formula, symmetry, theory, volume [Å³ per atom]
HfGe, Pnma, optB88-vdW, 18.8
SbAl4N2As3, I-4m2, PBEsol, 17.6